First-principles data

monoclinic LiCd2(SeO3)2(OH) (No. 14)
functional: DFT-r2SCAN
Vzz(Li): 0.069 ×10²¹ V/m²
quadrupole asymmetry parameter for lithium: 0.74
magnitude of the Li quadrupole coupling constant: 0.067 MHz
highest zero-field quadrupole resonance frequency of the Li nuclei: 0.037 MHz
Vzz(H): 4.15 ×10²¹ V/m²
quadrupole asymmetry parameter for hydrogen: 0.02

LiYbAs (Pnma)
functional: DFT-r2SCAN
Vzz(Li): 0.04 ×10²¹ V/m²
Vzz(As): 4.94 ×10²¹ V/m²
quadrupole asymmetry parameter for arsenic: 0.06
magnitude of the As quadrupole coupling constant: 37.2 MHz
highest zero-field quadrupole resonance frequency of the As nuclei: 18.6 MHz